Simulation summary

- Ca₃WO₆ (tricalcium tungstate) in No. 14: DFT-r2SCAN V_zz at the W nucleus -5.64 ×10²¹ V/m², asymmetry parameter of the electric field gradient at W 0.78
- Ag₂Hf(BO₃)₂ in No. 12: DFT-r2SCAN V_zz at the B nucleus 2.71 ×10²¹ V/m², asymmetry parameter of the electric field gradient at B 0.08, magnitude of the B quadrupole coupling constant 2.66 MHz, highest pure quadrupole resonance frequency of boron 1.33 MHz